Computed values

Within GGA-PBEsol, the (110) face of aluminum nitride (AlN) [No. 216] (10.8 Å thick) is found to have an ionization energy of 5.64 eV. When AlN (P63mc) is measured, the ionisation energy is 9.5 eV (air-exposed epitaxial film, unchanged after sputter and anneal, synchrotron ARUPS).
Within r2SCAN+SOC, IrCuAl2(110) surface [No. 67] (6.5 Å thick) (remark: doubtful: it includes the strain energy of another functional's geometry) is found to have a surface energy of 1.80 J/m2.
Within GGA-PBE, the (100) surface of HfTiO4 [Pmn21] (3.9 Å film) is found to have an electron affinity of 3.40 eV.
Within GGA-PBEsol, a neutral Pd-on-Ni antisite (Pd_{Ni}) (next to 5 Ni and 7 Pd) in PdNi [No. 12] (Ni-rich environment, 24 atoms per supercell) is found to have a defect formation energy of -0.01 eV.